RbLuCuSe3 [Cmcm] by r2SCAN+rVV10 → Cu–Se nearest-neighbor distance 2.40 Å, Lu–Se nearest-neighbor distance 2.77 Å, Rb–Se nearest-neighbor distance 3.41 Å
C₇H₈N₂O₃ [Pnma, orthorhombic] by r2SCAN+rVV10 → electron density-of-states effective mass 15 mₑ, N_c at 300 K 1.5e+21 cm^-3, energy offset of the second conduction band from the first 0.00 eV, hole mass 3.5 mₑ, m*_DOS,h 3.2 mₑ, VB effective density of states at 300 K 1.5e+20 cm^-3
N₄ScTi₂Zr [P2/m, monoclinic] by r2SCAN → bulk modulus B 263 GPa
Gd2CdS4 [Fd-3m] by r2SCAN+rVV10 → mean atomic volume 25.7 Å3/atom
C14 TiZn2 [P63/mmc] by r2SCAN → shear elastic modulus 78.2 GPa, Young's modulus of elasticity 192 GPa, Poisson's ratio (μ) 0.23, calculated density 6.70 g/cm3, B 118 GPa, universal elastic anisotropy index 0.01
GeIr₂Zn [P4/mmm, tetragonal] by r2SCAN → average interband ε₂ between 800 and 2500 nm 23
Br₆HgRb₂Sn [R3̄, rhombohedral] by r2SCAN+rVV10 → main component V_zz of the EFG tensor at Rb 1.91 ×10²¹ V/m², Rb quadrupolar asymmetry parameter η_Q 0.00, size of the Rb NMR quadrupolar coupling C_Q 6.17 MHz, highest nuclear quadrupole resonance frequency of rubidium 3.09 MHz, main component V_zz of the EFG tensor at Sn 1.43 ×10²¹ V/m², Sn quadrupolar asymmetry parameter η_Q 0.00
FeNa₂O₈RaV₂ [C2/m, monoclinic] by r2SCAN+U shifted to the HSE06 gap → principal refractive index at 589 nm (axis inclined 25° to c) 2.09, refractive index for 589 nm light polarised parallel to the b-axis 2.10, n (λ = 589 nm, E at 25° to a) 2.16
B₆Ba₇BiO₁₈ [R3̄, rhombohedral] by HSE06 → size of the largest magnetic moment inside any bismuth atomic sphere 0.11 μB
Al₂LaPd₄Y [P6̄m2, hexagonal] by r2SCAN → intensity reflection coefficient at 450 nm 38 %, intensity reflection coefficient at 550 nm 37 %, intensity reflection coefficient at 633 nm 61 %, intensity reflection coefficient at 650 nm 65 %
NbPt₁₂Sn₃ [P4/mmm, tetragonal] by r2SCAN → volume-normalized absorption cross section of a small nanosphere in water (400–700 nm) 8.7 μm²/μm³, volume-normalized absorption cross section of a small nanosphere in water (700–1350 nm) 2.4 μm²/μm³
AuLa₂MnN [P4/mmm, tetragonal] by r2SCAN → magnitude of the Mn spin magnetic moment with spin-orbit coupling 2.98 μB
Al₂Au₄Hf [R3̄m, rhombohedral] by r2SCAN → average Bader volume of Hf 13.6 Å3, average Bader volume of Au 25.0 Å3, average Bader volume of Al 6.8 Å3
Al₃Ca₃PdSi₂ [P6̄2m, hexagonal] by r2SCAN → mean atomic volume 20.1 Å3/atom
TlZnPdF6 [Imma] by r2SCAN → mean atomic volume 16.0 Å3/atom
CaLa₅Pt₆ [Immm, orthorhombic] by r2SCAN → Fermi-level DOS projected onto Ca 3d orbitals (per eV per Ca atom) 0.22, Fermi-level DOS projected onto La 5d orbitals (per eV per La atom) 0.61, Fermi-level DOS projected onto La 4f orbitals (per eV per La atom) 0.078, Fermi-level DOS projected onto Pt 5d orbitals (per eV per Pt atom) 0.17
C₂₅H₃₂F₆NO₂PRu [P1, triclinic] by r2SCAN+rVV10 shifted to the HSE06 gap → n_∞ 1.73, high-frequency dielectric constant 2.99, refractive index at 589 nm 1.77, birefringence in the long-wavelength limit 0.073, birefringence Δn at 589 nm 0.090, V-number 25
Sc4Rh7Si6 [Im-3m] by r2SCAN → volume-normalized absorption cross section of a small nanosphere in water (400–700 nm) 11 μm²/μm³, volume-normalized absorption cross section of a small nanosphere in water (700–1350 nm) 3.5 μm²/μm³
GeInIr [Pnma, orthorhombic] by r2SCAN → Ge 4s orbital occupancy per atom 1.4, E_F-referenced center of mass of the occupied Ge 4s partial DOS -9.35 eV, Ge 4p orbital occupancy per atom 2.6, E_F-referenced center of mass of the occupied Ge 4p partial DOS -4.64 eV
Sr2Pt3CuGa4 [P-4m2] by r2SCAN → Ga 4p orbital occupancy per atom 2.3, E_F-referenced center of mass of the occupied Ga 4p partial DOS -3.14 eV
LiH2C5O4 [P-1] by r2SCAN → elastic stiffness C24 -10.3 GPa, elastic stiffness C25 -6.0 GPa, elastic stiffness C26 1.6 GPa, elastic stiffness C34 -16.7 GPa, elastic stiffness C35 -14.1 GPa, elastic stiffness C36 6.6 GPa
Ge₄Pt₃SnSr₂ [P4̄m2, tetragonal] by r2SCAN → volume-normalized absorption cross section of a small nanosphere in water (400–700 nm) 21 μm²/μm³, volume-normalized absorption cross section of a small nanosphere in water (700–1350 nm) 6.5 μm²/μm³
InF [P4/nmm] by r2SCAN+rVV10 → shear elastic modulus 16.2 GPa, Young's modulus of elasticity 38.2 GPa, Poisson's ratio (μ) 0.18, calculated density 6.03 g/cm3, B 19.1 GPa, universal elastic anisotropy index 3.5
La2MgGaN [P4/mmm] by r2SCAN → volume-normalized absorption cross section of a small nanosphere in water (400–700 nm) 20 μm²/μm³, volume-normalized absorption cross section of a small nanosphere in water (700–1350 nm) 5.7 μm²/μm³
ScZr2Ni4Ge4 [Immm] by r2SCAN → elastic stiffness C44 88.3 GPa, elastic stiffness C55 86.5 GPa, elastic stiffness C66 102 GPa
AsCa₂Pd₃ [R3̄m, rhombohedral] by r2SCAN → intensity reflection coefficient at 450 nm 54 %, intensity reflection coefficient at 550 nm 56 %, intensity reflection coefficient at 633 nm 54 %, intensity reflection coefficient at 650 nm 55 %
La2Au3Sb [Fmmm] by r2SCAN → Bader partial charge averaged over La sites 1.65 e, Bader partial charge averaged over Au sites -0.89 e, Bader partial charge averaged over Sb sites -0.65 e
AuRh₂Y₆ [Immm, orthorhombic] by r2SCAN → Fermi-level DOS projected onto Y 4d orbitals (per eV per Y atom) 0.99, Fermi-level DOS projected onto Rh 4d orbitals (per eV per Rh atom) 0.40, Fermi-level DOS projected onto Au 5d orbitals (per eV per Au atom) 0.15
Al₈La₃Zr [R3m, rhombohedral] by r2SCAN → Fermi-level DOS projected onto La 5d orbitals (per eV per La atom) 0.69, Fermi-level DOS projected onto La 4f orbitals (per eV per La atom) 0.072, Fermi-level DOS projected onto Zr 4d orbitals (per eV per Zr atom) 1.17, Fermi-level DOS projected onto Al 3p orbitals (per eV per Al atom) 0.24
InTi₈ [I4/mmm, tetragonal] by r2SCAN → average Bader volume of Ti 16.4 Å3, average Bader volume of In 27.6 Å3
PdPtZn [Pm, monoclinic] by r2SCAN → Pd 4d orbital occupancy per atom 9.5, E_F-referenced center of mass of the occupied Pd 4d partial DOS -2.87 eV, Pt 5d orbital occupancy per atom 9.2, E_F-referenced center of mass of the occupied Pt 5d partial DOS -3.09 eV, Zn 3d orbital occupancy per atom 10, E_F-referenced center of mass of the occupied Zn 3d partial DOS -7.20 eV
Co₄HfMg [F4̄3m, cubic] by r2SCAN with spin–orbit coupling → total spin magnetisation (μ₀M_spin) 0.78 T